NiO in R-3m, Li substituting for Ni, 1 in 14
functional: PBEsol
length of lattice vector a: 2.908 angstrom
cell length c: 7.093 angstrom
average distance from the dopant site to its 6 nearest neighbors: 2.131 angstrom
change in cell volume per atom: -0.965 %

AlN (aluminium nitride), film with its surfaces parallel to the (11-20) planes, about 11 Å thick
functional: PBE
length of lattice vector a: 5.028 angstrom
unit cell dimension b: 5.432 angstrom
mean nearest-neighbor separation: 1.863 angstrom
height difference Δz between the highest and lowest atoms: 9.367 angstrom